First-principles data

[optB88-vdW] AgCuIn in I4mm: ΔH_f = 0.07 eV/atom
[PET-OMat-S+D3(BJ) (machine-learned potential)] In3Ga4Sb7 in R3m: volume = 31.5 A^3/atom
[DFT-LDA] RhCu2Ga in P4/mmm, +2% uniaxial strain parallel to [110]: calculated bandgap energy = 0.00 eV
[DFT (PBEsol)] ZnY4Se7 in Cm: ΔH_f = -1.64 eV/atom